We ran r²SCAN+rVV10 on K3PbPu3Se8 (R-3m) and found that its computed total gap width in the non-metallic spin channel is 2.00 eV. When LiNp2VO8 (Cmmm) is calculated with r2SCAN meta-GGA, the computed total gap width in the non-metallic spin channel is 2.13 eV. When CeCrOS2 (C2/m) is calculated with r2SCAN meta-GGA, the computed total gap width in the non-metallic spin channel is 1.09 eV. We ran r²SCAN+U on SrBiMn2O6 (Cm) and found that its computed total gap width in the non-metallic spin channel is 3.35 eV.